According to r²SCAN, Na2MnSO4F2 (space group C2221) has a density of 3.25 g cm⁻³, an energy relative to competing phases of 43 meV atom⁻¹ and a cohesive energy of 4.35 eV/atom.